Calculated properties

HISS gives ScCuTe2 in R-3m a theoretical band gap of 1.15 eV.
DFT-r2SCAN predicts that V12As3P in Fm-3 has a theoretical band gap of 0.00 eV.
HSEsol predicts that Co2 Ni1 Pd1 in P3m1, No. 156 has a theoretical band gap of 0.00 eV.
Experimentally, unstrained NiSi (Pnma) has a band gap of 0 eV (metallic, no gap). DFT (LDA) predicts that NiSi in C2/m (on the lattice of NiGe) has a theoretical band gap of 0.00 eV.
r2SCAN+D3(BJ) predicts that As4 B1 Cs6 Ga1 in C2, No. 5 has a theoretical band gap of 1.64 eV.
r2SCAN-L gives neptunium monophosphide (NpP) in P$\bar{6}$m2, No. 187 a theoretical band gap of 0.00 eV.
SCC-DFTB+LJ (tight binding) predicts that C20H10N2 in P-1 (at 6 GPa) has a theoretical band gap of 1.28 eV.
rev-vdW-DF2 gives CuTiS3 in P21/m a theoretical band gap of 0.00 eV.